Computed values

Task: estimate the TASK on r2SCAN geometries result for the F-43m SiGe host with sulfur incorporated at 1.56% of the germanium lattice positions (3.7×10²⁰ cm⁻³) (ordered alloy, periodic array of neutral dopants, at the undoped r2SCAN lattice, site symmetry -43m, no spin-orbit coupling) (remark: not checked against measurements; another form is close in energy, and other methods may prefer it; its carriers are neither clearly free nor bound).
Answer: EV(doped) − EV(undoped) with the host cores aligned -0.049 eV, band-unfolding weight of the VBM state 97 % and fraction of the valence band edge state on sulfur 0.6 %